Crystal; Space group; Functional; Result
Ca5VO6; C2/m; HSE06; sizes of the largest moments within atomic spheres (V) 2.32 μB
Na3Li3V2F12; R-3c; HSE06; sizes of the largest moments within atomic spheres (V) 1.55 μB
Cs2(O2)Br; C2/m; HSE06; sizes of the largest moments within atomic spheres (O) 0.31 μB
CdRhTeO6; P-31c; HSE06; "sizes of the largest moments within atomic spheres (Rh) 0.54 μB; sizes of the largest moments within atomic spheres (O) 0.13 μB"
Ba3Nb2VO9; P-3m1; HSE06; sizes of the largest moments within atomic spheres (V) 2.05 μB
Ce2HfTiN5; Cmc21; HSE06; sizes of the largest moments within atomic spheres (Ce) 0.85 μB
LiMnF4·H2O; Pnma; HSE06; sizes of the largest moments within atomic spheres (Mn) 3.29 μB
Mn(OH)Br; P63mc; HSE06; sizes of the largest moments within atomic spheres (Mn) 4.28 μB
TlAgMnBr5; C2/c; HSE06; "sizes of the largest moments within atomic spheres (Mn) 4.32 μB; sizes of the largest moments within atomic spheres (Ag) 0.15 μB"
Li2CuPa2S6; C2/m; HSE06; sizes of the largest moments within atomic spheres (Pa) 0.41 μB
Cs7Co4F15; P21/c; HSE06; sizes of the largest moments within atomic spheres (Co) 2.62 μB
CsRbHg2F8; I-4; HSE06; "sizes of the largest moments within atomic spheres (Hg) 0.35 μB; sizes of the largest moments within atomic spheres (F) 0.17 μB"